Calculated properties

With PET-OMat-S (machine-learned potential), we obtain for a Ni3Co(100) slab in I4/mmm (3.5 Å film) an E_surf of 2.39 J/m².
With PET-OMAD-S (machine-learned potential), we obtain for a TiSiC2(10-10) slab in P63mc (11.1 Å film) an E_surf of 1.70 J/m².
Calculations on a C54 titanium disilicide(010) slab in Fddd (6.2 Å film) with LDA yield an E_surf of 2.25 J/m².
Calculations on a NiPd2Co(110) slab in Pmm2 (10.6 Å film) with EAM (force field) yield an E_surf of 1.59 J/m².
Calculations on an ordered Mg0.6Zn0.4O(100) slab in C2/m (13.1 Å film) with rigid-ion Morse (force field) yield an E_surf of 2.77 J/m².
With PW91, we obtain for a wurtzite cadmium(II) sulfide(11-20) slab (6.3 Å film) (remark: doubtful: it includes the strain energy of another functional's geometry) an E_surf of 0.36 J/m².
With SevenNet-0 (machine-learned potential), we obtain for a GeSc2Se2Te2(100) slab in Imm2 (8.3 Å film) an E_surf of 0.15 J/m².
Calculations on an Al6AsP2Sb3(010) slab in Cm (18.6 Å film) with PBEsol yield an E_surf of 0.62 J/m².
Calculations on a CsCl-type TiCo(110) slab (8.4 Å film) with r2SCAN (remark: doubtful: it includes the strain energy of another functional's geometry) yield an E_surf of 2.28 J/m².
Calculations on an ordered Sc0.6Al0.4N(100) slab in C2/m (17.6 Å film) with SevenNet-0 (machine-learned potential) yield an E_surf of 2.34 J/m².
With PET-OMat-S (machine-learned potential), we obtain for a vanadium aluminium carbide MAX phase(10-10) slab (7.6 Å film) an E_surf of 2.92 J/m².
Calculations on a SnTiO4(100) slab in I-4m2 (3.9 Å film) with AM05 yield an E_surf of 0.57 J/m².
With PBEsol, we obtain for an ordered Mg0.4Cd0.6Te(11-20) slab in R3m (9.2 Å film) an E_surf of 0.30 J/m².
With r2SCAN, we obtain for an ordered Hf0.25Zr0.5Ti0.25O2(010) slab in Cmmm (3.4 Å film) an E_surf of 2.09 J/m².
With PBE, we obtain for the (11-20) surface of Cd2SSe in R-3m (4.0 Å film) an E_surf of 0.31 J/m².
With PBE, we obtain for a NbTiO4(100) slab in Cmmm (9.9 Å film) (remark: doubtful: it includes the strain energy of another functional's geometry) an E_surf of 0.72 J/m².
Calculations on a CuHf(110) slab in Pm-3m (9.0 Å film) with PBEsol yield an E_surf of 1.88 J/m².
Calculations on the (11-20) face of indium gallium zinc oxide (InGaZnO4) in R3m (6.6 Å film) with MACE-MPA-0+D3(BJ) (machine-learned potential) yield an E_surf of 1.27 J/m².
Calculations on the (11-20) surface of CoRhAl in P3m1 (4.0 Å film) with AM05 yield an E_surf of 2.42 J/m².
With PET-OMat-S (machine-learned potential), we obtain for the (11-20) surface of CdHgZn3S5 in R3m (5.9 Å film) an E_surf of 0.31 J/m².
With SevenNet-0+D3(BJ) (machine-learned potential), we obtain for an ordered Sc0.75In0.25N(100) slab in I4/mmm (11.3 Å film) an E_surf of 1.52 J/m².
Calculations on a cubic sodium tetrathioantimonate(001) slab (17.8 Å film) with LAK (remark: doubtful: it includes the strain energy of another functional's geometry) yield an E_surf of 0.30 J/m².
With PBEsol, we obtain for a GaInO3(0001) slab in R-3 (14.3 Å film) (remark: doubtful: it includes the strain energy of another functional's geometry) an E_surf of 1.22 J/m².
Calculations on an ordered In0.4Ga0.2Al0.4P(010) slab in Cm (6.0 Å film) with PET-OMAD-S (machine-learned potential) yield an E_surf of 0.88 J/m².